DFT results

PdBe2 (Fd-3m), spin-orbit: if heavy / anisotropic Eliashberg theory in r²SCAN / r2SCAN superconducting critical temperature from the anisotropic Eliashberg equations with any spin–orbit coupling (SOC) correction applied: 5.3 K